- a-InGaZnO4 at a low density of 5.24 g/cm³, O atom (bonded to 2 Ga and 1 Zn; 2.62 Å from the defect) at an O vacancy holding one H (charge -1; as H on metal; the missing O was bonded to 1 Ga and 2 Zn; nearest metals Zn at 1.6 Å, Ga at 1.7 Å, Zn at 2.1 Å, Zn at 2.8 Å and Zn at 3.7 Å): LAK on r2SCAN geometries (remark: such values missed their lab check; a learned potential made the glass; it may ionize in a larger cell; metals trap two of the electrons, and in HSE06 such forms are almost never as stable as charge +1; the sign means little, as η is near 1) quadrupole coupling C_Q of ¹⁷O -4.88 MHz